Simulation summary

compound & symmetry & case & functional & result \\
\hline
Ti$_{2}$Ba$_{3}$S$_{7}$ & No. 139 & - & GGA-PBEsol & softest optical mode frequency at q = 0 (negative if unstable) 16.54 cm^-1 \\
TlLa$_{2}$RbSe$_{4}$ & No. 187 & - & PET-MAD-S 1.6 (machine-learned potential) & softest optical mode frequency at q = 0 (negative if unstable) 30.76 cm^-1 \\
AgAuCs$_{4}$As$_{2}$ & No. 12 & - & r²SCAN & softest optical mode frequency at q = 0 (negative if unstable) 35.25 cm^-1 \\
CsPSSe2 & Immm & +0.8% uniaxial strain along [100] & GGA-PBEsol & softest optical mode frequency at q = 0 (negative if unstable) 27.50 cm^-1 \\
NiFe$_{2}$Mn$_{2}$ & No. 107 & +1% [001] uniaxial strain, lateral dimensions fixed & SevenNet-0 (machine-learned potential) & softest optical mode frequency at q = 0 (negative if unstable) 123.4 cm^-1 \\
GaIn$_{2}$Cd$_{3}$P$_{3}$Se$_{3}$ & No. 8 & +1.6% biaxial (010) strain at constant perpendicular cell length & PET-OMat-S (machine-learned potential) & softest optical mode frequency at q = 0 (negative if unstable) 47.02 cm^-1 \\
HfZrCN & P-6m2 & - & PET-MAD-S 1.6 (machine-learned potential) & softest optical mode frequency at q = 0 (negative if unstable) 83.78 cm^-1 \\
HgLiBr$_{3}$ & No. 12 & - & CHGNet 0.3.0+D3(BJ) (machine-learned potential) & softest optical mode frequency at q = 0 (negative if unstable) 14.16 cm^-1 \\
AuTe2S & Cm & - & PET-MAD-S 1.6 (machine-learned potential) & softest optical mode frequency at q = 0 (negative if unstable) 43.15 cm^-1 \\
Au$_{4}$Rb$_{6}$BrCl & No. 139 & in the Cs$_{6}$Au$_{4}$BrCl lattice & r²SCAN & softest optical mode frequency at q = 0 (negative if unstable) 19.76 cm^-1; average high-frequency dielectric constant 3.808; polarization-averaged long-wavelength refractive index 1.952 \\
Rb2TeBr4I2 & C2/m & - & GGA-PBEsol & softest optical mode frequency at q = 0 (negative if unstable) 22.72 cm^-1; average high-frequency dielectric constant 4.691; polarization-averaged long-wavelength refractive index 2.166 \\
FeAlSr$_{6}$O$_{2}$ & No. 225 & -1.5% [111] uniaxial strain, lateral dimensions fixed & GGA-PBEsol & softest optical mode frequency at q = 0 (negative if unstable) -37.98 cm^-1 \\
SrRhGa & P4/nmm & -0.75% biaxial strain in the (001) plane & HISS & softest optical mode frequency at q = 0 (negative if unstable) 93.64 cm^-1 \\
NiSi & No. 59 & under +4.5% shear between [010] and [100] & PET-MAD-S 1.6 (machine-learned potential) & softest optical mode frequency at q = 0 (negative if unstable) 169.3 cm^-1 \\
BiAlSe & No. 11 & [010] axis strained uniaxially by -1.2% & r²SCAN+D3(BJ) & softest optical mode frequency at q = 0 (negative if unstable) 50.11 cm^-1 \\
epsilon-MoO$_{3}$ & - & +1.5% [001] uniaxial strain, lateral dimensions fixed & r²SCAN+rVV10 & softest optical mode frequency at q = 0 (negative if unstable) 95.93 cm^-1 \\
Y4Se3SCl4 & Fmm2 & - & PET-MAD-S 1.6+D3(BJ) (machine-learned potential) & softest optical mode frequency at q = 0 (negative if unstable) 61.62 cm^-1 \\
VMo$_{3}$Hf$_{2}$C$_{6}$ & No. 156 & - & PET-OMAD-S (machine-learned potential) & softest optical mode frequency at q = 0 (negative if unstable) 73.10 cm^-1 \\
TiVGe2Si2 & F222 & - & PET-MAD-S 1.6 (machine-learned potential) & softest optical mode frequency at q = 0 (negative if unstable) 131.6 cm^-1 \\
Cu2TeBr6 & R-3 & -2.4% uniaxial strain along [1-100] & rVV10 & softest optical mode frequency at q = 0 (negative if unstable) 40.11 cm^-1 \\
HfNb2 & P-6m2 & - & MACE-MPA-0 (machine-learned potential) & softest optical mode frequency at q = 0 (negative if unstable) -94.57 cm^-1 \\
BiAlMg$_{2}$O$_{6}$ & No. 146 & - & GGA-PBEsol & softest optical mode frequency at q = 0 (negative if unstable) 182.3 cm^-1; average high-frequency dielectric constant 4.491; polarization-averaged long-wavelength refractive index 2.119; signed birefringence (n$_{ε}$ − n$_{ω}$) -0.173 \\
In$_{5}$Au$_{2}$Sr & No. 12 & - & r²SCAN & softest optical mode frequency at q = 0 (negative if unstable) 28.58 cm^-1 \\
GaHg$_{2}$AgTe$_{4}$ & No. 121 & -2.4% (001) biaxial strain & PET-OMAD-S+D3(BJ) (machine-learned potential) & softest optical mode frequency at q = 0 (negative if unstable) 10.88 cm^-1 \\
Nb2VRh & P4/mmm & +3% biaxial strain in the (001) plane & HSE & softest optical mode frequency at q = 0 (negative if unstable) 61.85 cm^-1 \\
SnTiHfO$_{6}$ & No. 149 & under 3 GPa & r²SCAN & softest optical mode frequency at q = 0 (negative if unstable) 62.53 cm^-1; average high-frequency dielectric constant 5.033; polarization-averaged long-wavelength refractive index 2.243; signed birefringence (n$_{ε}$ − n$_{ω}$) -0.207 \\
PtCs$_{2}$Cl$_{2}$Br$_{2}$ & No. 25 & - & PET-OMAD-S (machine-learned potential) & softest optical mode frequency at q = 0 (negative if unstable) 49.83 cm^-1 \\
ScFeF$_{6}$ & No. 148 & in the FeAuF$_{6}$ lattice & r²SCAN & softest optical mode frequency at q = 0 (negative if unstable) 108.0 cm^-1 \\
Sc$_{2}$Sr$_{2}$O$_{5}$ & No. 12 & - & r²SCAN & softest optical mode frequency at q = 0 (negative if unstable) 102.8 cm^-1; average high-frequency dielectric constant 3.730; polarization-averaged long-wavelength refractive index 1.931 \\
PtPdW & No. 63 & +3.6% biaxial (100) strain at constant perpendicular cell length & EAM (force field) & softest optical mode frequency at q = 0 (negative if unstable) 31.74 cm^-1 \\
Ta3PtN & Pm-3m & on the lattice of V3PtN & BEEF-vdW & softest optical mode frequency at q = 0 (negative if unstable) 151.0 cm^-1 \\
15R-SiC & No. 160 & +1.6% (11$\bar{2}$0) biaxial strain & Tersoff (force field) & softest optical mode frequency at q = 0 (negative if unstable) 192.0 cm^-1 \\